Computed values

Crystal & Space group & System & Theory & Remark & Result \\
\hline
WZnMg$_{2}$O$_{6}$ & No. 146 & Ga-on-Mg substitution ($\mathrm{Ga_{Mg}}$) (site 2 of 2), substitution level 1/8 & DFT-r2SCAN & - & net μ$_{spin}$ per cell 1 μB; maximum site-projected spin moment 0.163 μB \\
ZnMg$_{2}$O$_{3}$ & No. 131 & In-on-Zn substitution ($\mathrm{In_{Zn}}$), substitution level 1/4 & mTASK & doubtful & net μ$_{spin}$ per cell 1 μB \\
clinohedrite (CaH$_{2}$ZnSiO$_{5}$) & - & neutral vacancy on the H sublattice ($\mathrm{V_{H}}$) (site 2 of 2), supercell of 40 atoms & DFT-r2SCAN & - & net μ$_{spin}$ per cell 1 μB; maximum site-projected spin moment 0.325 μB \\
K$_{4}$H$_{3}$F & No. 139 & neutral vacancy on the F sublattice ($\mathrm{V_{F}}$), supercell of 32 atoms & PBEsol+D3(BJ) & - & net μ$_{spin}$ per cell 1.001 μB; maximum site-projected spin moment 0.016 μB \\
BiMg$_{2}$PO$_{6}$ & No. 63 & Ge-on-P substitution ($\mathrm{Ge_{P}}$), substitution level 1/4 & DFT-r2SCAN & - & net μ$_{spin}$ per cell 1 μB; maximum site-projected spin moment 0.629 μB \\
ReZnF$_{6}$ & No. 148 & O-on-F substitution ($\mathrm{O_{F}}$), x_O = 16.7% & BLYP & - & net μ$_{spin}$ per cell 2 μB; maximum site-projected spin moment 1.464 μB \\
Bi$_{2}$Ge$_{3}$O$_{9}$ & No. 176 & Cd-on-Bi substitution ($\mathrm{Cd_{Bi}}$), substitution level 1/4 & DFT-r2SCAN & - & net μ$_{spin}$ per cell 1 μB; maximum site-projected spin moment 0.159 μB \\
SrCaSi & P31m & Zn substituting for Si (next to 6 Ca and 3 Sr), 1 in 9 & SOGGA & - & net μ$_{spin}$ per cell 1.996 μB; maximum site-projected spin moment 0.136 μB \\